Calculated properties

Within harmonic transition-state theory on RPBE//rev-vdW-DF2, the reaction TaCl5* → TaCl4* + Cl* on Si-terminated TaSi2(10-12) precovered with 6.5 CH3 per nm² (1.53 nm² cell) (remark: the surface itself rearranges; the layer rearranges into a higher form than its reference, and a lower one may exist; getting through the layer probably has a higher barrier; no saddle, and the path may rise further; may be too fast, as any rise to the separated fragments isn't counted; the reactant is unbound in this method, so this means little) is found to have a log10 of the forward rate constant in s⁻¹ (200 °C) of -19.3, a log10 of the forward rate constant in s⁻¹ (300 °C) of -14.2 and a log10 of the forward rate constant in s⁻¹ (400 °C) of -10.6.

Within HSE06//r2SCAN+rVV10, the removal of one surface atom as NH3(g) on AlN(10-10) with one NH<sub>2</sub> on each top Al and one H on each top N, after adsorption of 8.6 HCl per nm² (lateral cell area of 0.93 nm²) (remark: not checked against measurements; a rebuilt layer, which a real surface needn't reach; an upper bound) is found to have a removal energy (at the easiest site found, with any ligands taken from the surface) of 1.06 eV.

Within r2SCAN+rVV10//rev-vdW-DF2, the decomposition of surface-bound HCHO to surface-bound CH<sub>2</sub> and O on Ir(111) with 2.9 coadsorbed CH<sub>2</sub>CHCH<sub>2</sub> per nm² (simulation cell of 1.03 nm² in the surface plane) (remark: not checked against measurements) is found to have a reaction energy (each species adsorbed separately) of -0.33 eV.

Within r2SCAN, an interfacial N dangling bond backed by three Ga, with F added, in Si<sub>3</sub>N<sub>4</sub> on the polar faces of GaN (1.1 Å inside GaN from interface 2, Si<sub>3</sub>N<sub>4</sub>/GaN on the (000-1) N face) (remark: one site in one model; the site was built around H, so may be tight; a lower structure may be missing; the passivant doesn't stay bonded at the defect; the defect moves or rebonds away from this site; its depth differs with its charge; not checked against measurements) is found to have a passivation reaction energy (negative if exothermic) exchanging atoms with F2 molecules (Fermi level at mid-gap of GaN) of -2.51 eV and a passivation reaction energy (negative if exothermic) from HF, releasing 1/2 H2 (Fermi level at mid-gap of GaN) of 0.30 eV.